DFT results

An F atom (bonded to Si) of intact adsorbed SiF2 on bare (0001) surface of α-Al2O3 (coverage 0.73 per nm²) was studied in PBEsol ΔSCF on r2SCAN+rVV10 geometries (remark: its lab check passed, but had no case like this; partly dissociated, with a bond stretched by over 18%; at best metastable, as a reacted form is lower), where its core-level F 1s binding energy (from the vacuum level of the adsorbate-free surface, calibrated to one measured line) equals 690.83 eV.
Within PBEsol ΔSCF on r2SCAN+rVV10 geometries, an F atom (in ClF2; bonded to Cl, and to Zn of the surface) of reacted ClF3 (split into ClF2 (on O and Zn) and F (on Zn)) on clean wurtzite ZnO(10-10) (coverage 0.75 per nm²) (remark: its lab check passed, but had no case like this; other products may be lower; less sure, as electrons probably drifted into a level that the hole pulls down) is found to have a core-level F 1s binding energy (from the vacuum level of the adsorbate-free surface, calibrated to one measured line) of 689.79 eV.
An F atom (bonded to Cl; accepting an H bond from O; one of 3 alike) of intact adsorbed ClF3 on Si0.5Ge0.5(100) with OH and H coadsorbed at the Si and Ge sites, respectively, of every dimer, on alternate sides of the row (coverage 0.82 per nm²) was studied in PBEsol ΔSCF on r2SCAN+rVV10 geometries (remark: one random arrangement of the alloy; at best metastable, as a reacted form is lower; less sure, as electrons probably drifted into a level that the hole pulls down), where its core-level F 1s binding energy (from the vacuum level of the adsorbate-free surface, calibrated to one measured line) equals 688.32 eV.
An F atom (in F2Si; bonded to Si; one of 2 alike) of reacted SiF2 (turned into F2HOSi (with OH from the slab, on Si)) on OH- and H-passivated Si(100)-2×1 (one of each per dimer, OH lining one side of the row and H the other) (coverage 0.85 per nm²) was studied in HSE06 ΔSCF on r2SCAN+rVV10 geometries (remark: its lab check passed, but had no case like this; the surface is metastable, as it has a lower form; other products may be lower), where its core-level F 1s binding energy (from the vacuum level of the adsorbate-free surface, calibrated to one measured line) equals 690.70 eV.
Within r2SCAN ΔSCF on r2SCAN+rVV10 geometries, an F atom (bonded to 2 Ti of the surface) of reacted NF3 (split into NO (with O from the slab, with no bond to the surface) and 3 × F (on Ti)) on hydroxylated anatase TiO2(001), with 4.7 terminal OH per nm² (coverage 0.78 per nm²) (remark: its lab check passed, but had no case like this; the real surface's full reconstruction is left out; other products may be lower) is found to have a core-level F 1s binding energy (from the vacuum level of the adsorbate-free surface, calibrated to one measured line) of 690.54 eV.
An F atom (bonded to As of the surface) of reacted F2 (split into F (on As) and F (on Ga)) on bare GaAs(110) (coverage 0.74 per nm²) was studied in r2SCAN ΔSCF on r2SCAN+rVV10 geometries (remark: its lab check passed, but had no case like this; other products may be lower), where its core-level F 1s binding energy (from the vacuum level of the adsorbate-free surface, calibrated to one measured line) equals 689.38 eV.
An F atom (in C4F5; bonded to C; one of 4 alike) of reacted hexafluorobutadiene (split into C4F5 (on Hf and O) and F (on Hf)) on fluorinated (001) surface of monoclinic HfO2 with a bridging F coverage of 7.6 nm⁻² (coverage 0.95 per nm²) was studied in r2SCAN ΔSCF on r2SCAN+rVV10 geometries (remark: its lab check passed, but had no case like this; one of several forms of this termination; the surface is metastable, as it has a lower form; other products may be lower), where its core-level F 1s binding energy (from the vacuum level of the adsorbate-free surface, calibrated to one measured line) equals 693.94 eV.
Within RPBE ΔSCF on r2SCAN+rVV10 geometries, an F atom (bonded to Ti, and to Ti of the surface; one of 2 alike) of intact adsorbed TiF4 on bare C54-TiSi2(001) (coverage 0.64 per nm²) (remark: its lab check passed, but had no case like this; the thin slab distorts; the surface is metastable, as it has a lower form) is found to have a core-level F 1s binding energy (from the Fermi level, calibrated to one measured line) of 684.69 eV.